Simulation summary

Compound; System; Functional; Remark; Isotropic hyperfine coupling to arsenic-75 [MHz]; ⁷⁵As anisotropic hyperfine constant b (A∥ = a + 2b) [MHz]
zinc-blende gallium monoarsenide; N_As-H_i associate, charge 0, spin 1/2, about C3v symmetry, nucleus: As with 4 Ga at 2.43 to 2.45 Å, 2.43 Å from the atom with the most spin, mean of 3 alike; DD-PBE0 on HSE06 geometries; the isotropic part lacks core polarization; 60.2; 14.1